Simulation summary

Experimentally, undoped Y2O3 (cubic, Ia-3) has a band gap of 5.6 eV. With DFT-PBEsol, we obtain for a neutral vacancy on the Y sublattice (site 1 of 2) in cubic yttrium sesquioxide (40 atoms per supercell) a theoretical width of the largest electronic gap close to E_F of 4.044 eV and a theoretical E_gap (HOMO-LUMO) of 0.000 eV.